DFT results

We ran optB88-vdW on a Cr substitutional on W in cubic AgW3 [Pm-3m, No. 221] (1 in 24) and found that its density of states within about 0.4 eV of the Fermi level is 0.617 states/eV per atom. We ran DFT-r2SCAN on monoclinic Ru2Ag3LiO6 [C2/m, No. 12] and found that its density of states within about 0.4 eV of the Fermi level is 0.222 states/eV per atom, its spin polarisation near the Fermi level is -98.80 % and its largest spin moment on one atom is 1.318 μB. When Ca substituting for La in La2RhPt3Si4 [C222] (1 in 6) is calculated with DFT-HSE06, the density of states within about 0.4 eV of the Fermi level is 0.372 states/eV per atom. When a B substitutional on C in hexagonal Zr3MgC2 [P6_3/mmc, No. 194] (1 in 12) is calculated with r2SCAN+D3(BJ), the density of states within about 0.4 eV of the Fermi level is 0.535 states/eV per atom. When MgNi4As2 [P42/mnm] is calculated with rSCAN, the density of states within about 0.4 eV of the Fermi level is 0.596 states/eV per atom. When a neutral Cu vacancy (7-fold site) in Y2Cu2GeSn [P3m1] (24-atom cell) is calculated with BEEF-vdW, the density of states within about 0.4 eV of the Fermi level is 0.293 states/eV per atom. When Hf2Ti2Se7Te [Pm] is calculated with rVV10, the density of states within about 0.4 eV of the Fermi level is 0.369 states/eV per atom. When a Bi substitutional on Ge in rhombohedral NiIrGe2Si2 [R-3m, No. 166] (1 in 8) is calculated with DFT-HSE06, the density of states within about 0.4 eV of the Fermi level is 0.213 states/eV per atom. When triclinic Zn3Ag9La [P-1, No. 2] is calculated with SOGGA11, the density of states within about 0.4 eV of the Fermi level is 0.420 states/eV per atom. We ran N12 on a Cr substitutional on Ti (site 4 of 5) in rhombohedral Ti5ZrHf2N8 [R3m, No. 160] (20% Cr) and found that its density of states within about 0.4 eV of the Fermi level is 0.382 states/eV per atom, its spin polarisation near the Fermi level is -6.27 %, its net spin moment of the cell is 1.761 μB and its largest spin moment on one atom is 1.922 μB. We ran DFT-r2SCAN on orthorhombic Ti2CaO4 [Cmcm, No. 63] and found that its density of states within about 0.4 eV of the Fermi level is 0.422 states/eV per atom. When a P substitutional on S in rhombohedral Y4SeS2 [R-3m, No. 166] (1 in 8) is calculated with DFT-r2SCAN, the density of states within about 0.4 eV of the Fermi level is 0.540 states/eV per atom. We ran MVS on monoclinic Mo2W3Ta2 [C2/m, No. 12] and found that its density of states within about 0.4 eV of the Fermi level is 0.513 states/eV per atom. We ran HSE12s+SOC on an In substitutional (site 1 of 4) in trigonal Al [P31m, No. 157] (1 in 54) (remark: doubtful) and found that its density of states within about 0.4 eV of the Fermi level is 0.408 states/eV per atom. When NiCu3 [P4/mmm] is calculated with DFT-PBEsol, the density of states within about 0.4 eV of the Fermi level is 0.761 states/eV per atom. When Cu substituting for Zn (14-fold site) in Ir4Zn3Si [I4/mmm] (1 in 12) is calculated with DFT-r2SCAN, the density of states within about 0.4 eV of the Fermi level is 0.335 states/eV per atom.